DFT results

## Cs₂Be₂PAs (P6̄m2, #187)
HSE06 results
calculated smallest direct gap: 1.405 eV

## AlSb (F-43m)
TM results
calculated smallest direct gap: 1.925 eV
expt.: smallest direct gap 2.21 eV (298 K)

## YAgTe₂ (P3̄m1, #164)
HSE06 results
calculated smallest direct gap: 1.896 eV

## Na₂S₅ (disodium pentasulfide) (C2/m, #12)
PBEsol results
calculated smallest direct gap: 1.387 eV